First-principles data

crystal & space group & case & method & remark & result \\
\hline
HfIn2 & P4/mmm & neutral C interstitial, 24-atom cell, Hf-rich & r2SCAN-L & doubtful: it includes the strain energy of another functional's geometry & E$_{f}$ -0.3 eV \\
(110)-oriented Sc$_{5}$CoAg$_{4}$ surface & P4/mmm & 6.9 Å film & HSE06 & - & electronic density of states near the Fermi level (within about 0.2 eV) 0.617 states/eV per atom; largest local spin magnetic moment μ$_{spin}$ 1.786 μ_B \\
(001)-oriented Cs$_{2}$Po$_{5}$ surface & C2/m & 15.9 Å film & HSE06 & - & EA 3.0 eV \\
Ti4MnSe8 & F-43m & (001) surface, 15.5 Å film & PET-OMat-S (machine-learned potential) & - & γ$_{surf}$ 0.2 J/m^2 \\
VPd5Au2 & I4/mmm & - & r2SCAN+D3(BJ) & doubtful: a missing or small moment may come from starting with too little spin, or none & electronic density of states near the Fermi level (within about 0.4 eV) 0.789 states/eV per atom \\
Sc$_{4}$CSe$_{3}$ & Cmmm & Se$_{\mathrm{i}}^{0}$, 32-atom cell, from the pure elements & r2SCAN & - & E$_{f}$ 2.0 eV \\
Cr3Si-type V$_{3}$Ni & - & Sb$_{\mathrm{Ni}}$, 1 in 8 & r2SCAN & - & substitution energy 0.5 eV \\
MnNi$_{5}$ & Cmmm & - & HSE06 & - & calculated energy band gap 0.0 eV \\
MgCu$_{2}$GeO$_{4}$ & I-4 & - & SevenNet-0 (machine-learned potential) & - & formation energy -1.4 eV atom⁻¹ \\
WNiSi & - & (001) surface slab, about 10 Å thick (on the ordered crystal's own axes), with Co for the outermost W & HSEsol & - & electronic density of states near the Fermi level (within about 0.2 eV) 0.325 states/eV per atom; spin polarization near E$_{F}$ -11.01 %; largest local spin magnetic moment μ$_{spin}$ 1.828 μ_B \\
(11-20)-oriented CsMnBiCl$_{6}$ surface & P312 & 10.2 Å film & r2SCAN & - & ionization energy 6.1 eV \\
ScPt$_{5}$P & P4/mmm & Sc$_{\mathrm{Pt}}^{0}$ (11-fold site), 28-atom cell & r2SCAN & doubtful: a label or description may not fit the structure that was computed & average displacement of first-nearest-neighbor atoms away from the defect site 0.137 Å \\